DFT results

NbZr2HfO8 [P-4m2, #115]
functional: PET-OMat-S (machine-learned potential)
C44: 12.22 GPa